Within MS-PBEl, BaRu2Sb2 (I4/mmm) is found to have a formation energy per atom of -0.45 eV atom⁻¹. the lanthanum indium sulfide LaInS2 (R3m) was studied in DFT (LDA), where its hole effective mass (harmonic mean over directions) equals 0.445 m₀. Within DFT-PBEsol, Sr3SSe2 (P-3m1) (remark: without LO-TO splitting) is found to have an ω_max(Γ) of 231 1/cm. Ga2InNAs2 (Cm) was studied in DFT-HSE06, where its electronic DOS in a window of about ±0.4 eV centered on the Fermi energy equals 0.033 states/eV per atom. the Ti-Ta-Hf compound Ti2Ta5Hf (I4/mmm) was studied in DFT-HSE06, where its formation energy per atom equals 0.18 eV atom⁻¹. Zn3CdHg2Se4Te2 (Cm) was studied in DFT-r2SCAN, where its formation energy per atom equals -0.52 eV atom⁻¹. Within DFT (LDA), AlSbO3 (R3m) is found to have a calculated E_g^dir of 3.108 eV. scheelite-type strontium tungstate (-0.8% uniaxial strain along [110]) was studied in SCAN0, where its calculated band gap equals 7.10 eV. the iron indium silicide Fe6InSi (P4/mmm) was studied in DFT-r2SCAN (remark: doubtful: it relaxed to a cell whose proportions differ from the given one's by over 8%), where its electronic DOS in a window of about ±0.2 eV centered on the Fermi energy equals 0.506 states/eV per atom, its electron spin polarization in an energy window around E_F equals -34.24 %, its G_VRH equals 51.68 GPa, its VRH-averaged elastic modulus E equals 139.7 GPa, its elastic modulus C11 equals 200.1 GPa and its elastic modulus C12 equals 145.7 GPa. CsZn4P2As (P4/mmm) was studied in r²SCAN+rVV10 (remark: doubtful: it includes the strain energy of another functional's geometry), where its formation energy per atom equals -0.39 eV atom⁻¹. Within r²SCAN+D3(BJ), the tantalum niobium sulfide Ta3NbS8 (R-3m) (remark: without LO-TO splitting) is found to have an ω_max(Γ) of 384 1/cm. BaY4Ca (P4/mmm) was studied in SevenNet-0 (machine-learned potential), where its G_VRH equals 6.85 GPa, its VRH-averaged elastic modulus E equals 18.88 GPa, its elastic modulus C11 equals 35.81 GPa, its elastic modulus C12 equals 19.79 GPa, its elastic modulus C13 equals 21.13 GPa and its elastic modulus C33 equals 36.74 GPa. Within DFT-PBEsol, ScSb2O4Cl (P4/mmm) is found to have a lowest ω_opt(Γ) (< 0 if imaginary) of 71.56 1/cm, a relative permittivity ε_r (electronic contribution, averaged over directions) of 6.669, an average κ_L at 300 K of 4.946 W/m·K, a lattice thermal conductivity κ_⊥ (normal to c) at 300 K of 6.634 W/m·K, a κ_L along the c axis at 300 K of 1.570 W/m·K and an orientation-averaged phonon thermal conductivity at 300 K for isotopically pure material of 4.971 W/m·K. ScPtP (F-43m) was studied in TM (remark: doubtful: the gap is so narrow that the bands may be inverted), where its hole effective mass (harmonic mean over directions) equals 0.127 m₀. Ca3S2Se (P-3m1) was studied in DFT (LDA), where its calculated band gap equals 2.05 eV. Within DFT (LDA), In4N2PSb (P3m1) (-3% biaxial strain in the (0001) plane) is found to have a calculated band gap of 0.00 eV. GeNb2GaSb2 (P-4m2) was studied in PBEsol+DMFT, where its calculated band gap equals 0.00 eV. titanium digermanide (I4/mmm) (on the lattice of WGe2) was studied in DFT-r2SCAN, where its electronic DOS in a window of about ±0.2 eV centered on the Fermi energy equals 0.801 states/eV per atom and its Fermi velocity averaged over the Fermi surface equals 4.748 10⁵ m/s. Within DFT-PBEsol, SbGaF6 (R-3) is found to have an ε(0) of 12.0. ZnC2N2S2 (C2/m) was studied in DFT (LDA), where its average electron effective mass equals 0.99 m₀. the lutetium indium selenide LuInSe2 (R3m) (-1% biaxial strain in the (0001) plane) was studied in PET-MAD-S 1.6 (machine-learned potential) (remark: without LO-TO splitting), where its ω_max(Γ) equals 167 1/cm. Within LDA+U, the lithium zinc gallium oxide LiZn2GaO4 (I-42m) is found to have a calculated E_g^dir of 1.821 eV. Within MS1, BaSrF4 (P4/mmm) (remark: doubtful) is found to have a hole effective mass (harmonic mean over directions) of 3.172 m₀. Within rVV10, 211 MAX phase vanadium aluminum carbide is found to have a mean atomic volume of 12.1 Å³/atom.